DFT results

BaBi₂Li₄ (R-3m, no. 166) | HSE12 | CBM effective mass 0.35 m0